Calculated properties

Task: estimate the r²SCAN on r²SCAN+rVV10 geometries result for a surface W atom (bonded to 10 W, and to Sn of the adsorbate; level with the adsorbate-free surface's top heavy atom; one of 2 alike) beside reacted SnCl4 (split into Sn (on W) and 4 × Cl (on W)) on bare W(110) (coverage 0.88 per nm²) (remark: other products may be lower).
Answer: ground-state q_Bader(W) -0.07 e, Bader charge on W in the core-hole state, including the charge of the hole -0.69 e and spread of the W 4f7/2 initial-state shifts across like atoms (highest minus lowest) 0.25 eV